Simulation summary

[LAK with a full core hole on r2SCAN geometries] amorphous oxide with a metal composition of In:Ga:Zn = 1:4:1, mean spectrum of 8 random O atoms, non-defective cell, melt-quench realization 5, spectrum broadened by 1 eV, photon energies calibrated using the experimental ZnO peak (remark: such values missed their lab check; a learned potential made the glass): O K-edge absorption onset at a cross section of 0.25 Mb = 532.34 eV, center of mass of the O K-edge XAS spectrum between 528 and 548 eV = 538.56 eV, photon energy at the only peak of the oxygen K-edge X-ray absorption spectrum = 535.2 eV
[r2SCAN with half a core hole] amorphous In-Ga oxide (In:Ga = 2:1), O atom (neighbours Ga at 1.85 Å (which has 4 O), In at 2.19 Å (5 O), In at 2.20 Å (6 O), In at 2.39 Å (6 O); 2.52 Å from the defect) at an O vacancy (charge +2; the missing O was bonded to 3 In; nearest metals In at 1.8 Å, In at 2.1 Å, In at 2.5 Å, In at 3.3 Å and Ga at 3.3 Å), 1 eV broadening, energy scale calibrated to ZnO's measured peak (remark: such values missed their lab check; a learned potential made the glass; includes a lasting rearrangement of the glass): O K-edge absorption onset at a cross section of 0.25 Mb = 531.94 eV, center of mass of the O K-edge XAS spectrum between 528 and 548 eV = 538.71 eV, photon energy of the 1st of 4 absorption maxima at the oxygen K edge = 533.6 eV, hν at the 2nd of 4 O K-edge absorption maxima = 538.6 eV, O K-edge absorption peak energy (3rd of 4 peaks) = 541.5 eV, O K-edge XANES peak energy (peak 4 of 4) = 545.4 eV
[LAK with a full core hole on r2SCAN geometries] gallium zinc oxide (amorphous, 1 Ga per 5 Zn), O atom (neighbours Zn at 1.87 Å (which has 4 O), Zn at 2.00 Å (4 O), Zn at 2.04 Å (4 O), Zn at 2.05 Å (4 O)), non-defective cell, melt-quench realization 7, spectrum broadened by 1 eV, photon energies calibrated using the experimental ZnO peak (remark: such values missed their lab check; a learned potential made the glass): O K-edge absorption onset at a cross section of 0.25 Mb = 531.61 eV, center of mass of the O K-edge XAS spectrum between 528 and 548 eV = 538.94 eV, photon energy of the 1st of 4 absorption maxima at the oxygen K edge = 533.6 eV, hν at the 2nd of 4 O K-edge absorption maxima = 537.7 eV, O K-edge absorption peak energy (3rd of 4 peaks) = 540.6 eV, O K-edge XANES peak energy (peak 4 of 4) = 544.9 eV
[LAK with a full core hole on r2SCAN geometries] amorphous oxide with a metal composition of In:Ga:Zn = 3:2:1, O atom (neighbours Ga at 1.87 Å (which has 5 O), Zn at 2.02 Å (4 O), Zn at 2.03 Å (5 O), In at 2.20 Å (6 O)), non-defective cell, melt-quench realization 1, spectrum broadened by 1 eV, photon energies calibrated using the experimental ZnO peak (remark: such values missed their lab check; a learned potential made the glass): O K-edge absorption onset at a cross section of 0.25 Mb = 532.41 eV, center of mass of the O K-edge XAS spectrum between 528 and 548 eV = 538.74 eV, photon energy of the 1st of 4 absorption maxima at the oxygen K edge = 534.3 eV, hν at the 2nd of 4 O K-edge absorption maxima = 536.0 eV, O K-edge absorption peak energy (3rd of 4 peaks) = 538.3 eV, O K-edge XANES peak energy (peak 4 of 4) = 544.2 eV
[LAK with a full core hole on r2SCAN geometries] amorphous InGaZnO4 (cooled at 3 K/ps), O atom (neighbours Ga at 1.77 Å (which has 4 O), In at 2.01 Å (5 O)), defect-free, quenched sample 7, 1 eV broadening, energy scale calibrated to ZnO's measured peak (remark: such values missed their lab check; a learned potential made the glass): O K-edge absorption onset at a cross section of 0.25 Mb = 530.63 eV, center of mass of the O K-edge XAS spectrum between 528 and 548 eV = 538.23 eV, photon energy of the 1st of 2 absorption maxima at the oxygen K edge = 533.3 eV, hν at the 2nd of 2 O K-edge absorption maxima = 538.5 eV
[r2SCAN with half a core hole] amorphous Ga-Zn oxide (Ga:Zn = 1:2), O atom (neighbours Zn at 1.88 Å (which has 4 O), Zn at 1.91 Å (3 O), Zn at 1.93 Å (4 O)), defect-free, quenched sample 4, 1 eV broadening, energy scale calibrated to ZnO's measured peak (remark: such values missed their lab check; a learned potential made the glass): O K-edge absorption onset at a cross section of 0.25 Mb = 531.70 eV, center of mass of the O K-edge XAS spectrum between 528 and 548 eV = 538.62 eV, photon energy of the 1st of 4 absorption maxima at the oxygen K edge = 534.1 eV, hν at the 2nd of 4 O K-edge absorption maxima = 535.7 eV, O K-edge absorption peak energy (3rd of 4 peaks) = 541.5 eV, O K-edge XANES peak energy (peak 4 of 4) = 543.7 eV
[r2SCAN with a full core hole] indium gallium oxide (amorphous, 1 In per 2 Ga), O atom (neighbours Ga at 1.84 Å (which has 4 O), Ga at 1.87 Å (5 O), Ga at 1.89 Å (6 O)), non-defective cell, melt-quench realization 6, spectrum broadened by 1 eV, photon energies calibrated using the experimental ZnO peak (remark: such values missed their lab check; a learned potential made the glass): O K-edge absorption onset at a cross section of 0.25 Mb = 532.77 eV, center of mass of the O K-edge XAS spectrum between 528 and 548 eV = 539.54 eV, photon energy of the 1st of 2 absorption maxima at the oxygen K edge = 534.5 eV, hν at the 2nd of 2 O K-edge absorption maxima = 541.8 eV
[LAK with a full core hole on r2SCAN geometries] amorphous Ga-Zn oxide (Ga:Zn = 2:1), O atom (neighbours Ga at 1.83 Å (which has 5 O), Ga at 1.88 Å (5 O), Zn at 1.91 Å (4 O)), defect-free, quenched sample 7, 1 eV broadening, energy scale calibrated to ZnO's measured peak (remark: such values missed their lab check; a learned potential made the glass): O K-edge absorption onset at a cross section of 0.25 Mb = 532.65 eV, center of mass of the O K-edge XAS spectrum between 528 and 548 eV = 539.16 eV, photon energy of the 1st of 2 absorption maxima at the oxygen K edge = 534.9 eV, hν at the 2nd of 2 O K-edge absorption maxima = 545.9 eV